Computed values

At the PBEsol level, Ag₃GaO₃ (R32, no. 155) shows an a-axis lattice constant of 10.72 Å, a unit cell dimension c of 3.035 Å, a theoretical density of 7.282 g/cc and a mean NN distance of 1.955 Å.